At the HSE06+D3(BJ) level, interstitial hydrogen close to the interface of a-HfO₂ on 1L WSe₂ (0.3 Å into the monolayer WSe2 from interface 1, bonded to 1 O at charge +1, bonded to 1 Hf at charge -1) (remark: one site in one model; a metastable level; its depth differs with its charge; this method missed its lab check) shows a transition level above valence band of monolayer WSe2 (0/-1) of 0.02 eV, a transition level below conduction band of monolayer WSe2 (0/-1) of 1.72 eV, a transition level above valence band of amorphous HfO2 (0/-1) of 2.39 eV and a transition level below conduction band of amorphous HfO2 (0/-1) of 3.17 eV.